First-principles data

compound, symmetry, system, method, remark, result
CaPt2, "P6_3/mmc, No. 194", dilute Al impurity, r²SCAN, it replaces Pt; with a chemical potential of -0.75 eV for the replaced atom, enthalpy of solution from the pure element -1.58 eV
hexagonal Mn3Ge, -, dilute Pt impurity, r²SCAN, it replaces Ge; with a chemical potential of -0.48 eV for the replaced atom, enthalpy of solution from the pure element -1.40 eV
Hg2BeTe3, Cmc21, "Li on Hg's site, in the growth that favours it most", r²SCAN+rVV10 with HSE06 band edges, -, energy of defect formation with the Fermi level at the gap centre -0.10 eV
CdAl4As4S, R3m, "(11-20) surface, ending in CdAl4As4S over CdAl4As4S", r²SCAN, -, outward shift δz of outer Cd atoms with respect to mid-slab -0.32 Å; outward shift δz of outer Al atoms with respect to mid-slab -0.49 Å; outward shift δz of outer As atoms with respect to mid-slab 0.20 Å; outward shift δz of outer S atoms with respect to mid-slab 0.20 Å